Computed values

PBE+D3(BJ) predicts that a neutral vacant I site (Va_I) in Br1 I1 La1 (P-6m2, hexagonal) (relative to the pure elements, supercell of 24 atoms) has a ΔE_f of 3.59 eV.

DFT-LDA predicts that a neutral F interstitial (F_i) in Al1 Ga4 P1 Sb4 (Cm, monoclinic) (relative to the pure elements, supercell of 30 atoms) (remark: doubtful: it includes the strain energy of another functional's geometry) has a ΔE_f of -3.54 eV.

DFT (PBE) predicts that a neutral vacant S site (Va_S) (next to 3 Mo) in ordered W0.5Mo0.5S2 (P-6m2, hexagonal) (referenced to the elemental phases, 24 atoms per supercell, biaxial ε_∥ = -3% in (0001)) (remark: doubtful: it includes the strain energy of another functional's geometry) has a ΔE_f of 2.23 eV.

DFT (PBEsol) predicts that a neutral vacant Ti site (Va_Ti) in C1 N1 Ta1 Ti1 (P4/mmm, tetragonal) (relative to the pure elements, supercell of 32 atoms) (remark: doubtful: it includes the strain energy of another functional's geometry) has a ΔE_f of 4.81 eV.

DFT-LDA predicts that a neutral vacant Ir site (Va_Ir) in a sheet of Ir1 O2 (36-atom supercell, O-rich conditions) (remark: doubtful: it includes the strain energy of another functional's geometry) has a ΔE_f of -1.72 eV.

DFT-LDA gives a neutral O vacancy in Zr3O (P6322) (24-atom cell, O-rich) (remark: doubtful: it includes the strain energy of another functional's geometry) a ΔE_f of 6.88 eV.

DFT (PBEsol) gives a neutral vacant C site (Va_C) in C1 Hf2 N2 Zr1 (Imm2, orthorhombic) (relative to the pure elements, supercell of 30 atoms) a ΔE_f of 1.83 eV.

DFT (PBEsol) predicts that a neutral vacant F site (Va_F) in Cr1 F3 (R-3c, rhombohedral) (32-atom supercell, Cr-rich conditions) has a ΔE_f of 1.21 eV.

r²SCAN+rVV10 gives a neutral vacant N site (Va_N) in cubic Hf3N4 (28-atom supercell, N-rich conditions) (remark: doubtful: it includes the strain energy of another functional's geometry) a ΔE_f of 4.12 eV.

PBE+D3(BJ) predicts that a neutral In vacancy in InGaS2 (P63mc) (under +1.5% of biaxial strain in the (0001) plane, 32-atom cell, from the pure elements) has a ΔE_f of 3.30 eV.

MACE-MPA-0 (machine-learned potential) gives a neutral vacant Sr site (Va_Sr) in Ir1 O3 Sr1 (Cmcm, orthorhombic) (relative to the pure elements, supercell of 30 atoms) a ΔE_f of 4.87 eV.

PET-OMat-S (machine-learned potential) predicts that a neutral Sn vacancy in SnGeO2 (P4/nmm) (32-atom cell, from the pure elements) (remark: doubtful: it includes the strain energy of another functional's geometry) has a ΔE_f of 2.77 eV.

SevenNet-0 (machine-learned potential) gives neutral antisite Fe on the Pt sublattice (Fe_Pt) in fct FePt ((001) biaxial strain ε = +1.6%, 32-atom cell, Fe-rich limit) a ΔE_f of 0.86 eV.

revTPSS predicts that a neutral vacant Sn site (Va_Sn) in Mg2 N4 Si1 Sn1 (I-4, tetragonal) (relative to the pure elements, supercell of 32 atoms) (remark: doubtful: it includes the strain energy of another functional's geometry) has a ΔE_f of 7.04 eV.

DFT-LDA predicts that neutral antisite Al on the Ir sublattice (Al_Ir) in Al3 Ir1 Rh2 (Cmmm, orthorhombic) (relative to the pure elements, supercell of 24 atoms) has a ΔE_f of 2.29 eV.

DFT (r2SCAN) predicts that a neutral vacant Mg site (Va_Mg) (site 3 of 3) in ordered Mg0.75Zn0.25F2 (Pmmm, orthorhombic) (relative to the pure elements, supercell of 36 atoms) (remark: doubtful: it includes the strain energy of another functional's geometry) has a ΔE_f of 13.09 eV.